1. Zr at the fcc Al Σ5 (310)[001] symmetric tilt GB, one solute atom per 1.01 nm²: r2SCAN meta-GGA (remark: this method missed its lab check; may depend on the cell's size) energy change on moving the solute from a substitutional site in bulk Al to the most stable segregation site -0.72 eV